First-principles data

With PBEsol on HSE06 geometries, we obtain for the (Zr(Al)–Hf(Al)) defect complex in w-AlN (charge -1, spin 1/2, about Cs symmetry, nucleus: Al with 4 N at 1.87 to 1.89 Å, 2.82 Å from the atom with the most spin, mean of 2 alike) (remark: the isotropic part lacks core polarization) an isotropic ²⁷Al hyperfine coupling a of 5.61 MHz and an axial ²⁷Al hyperfine coupling b (A∥ = a + 2b) of 2.27 MHz.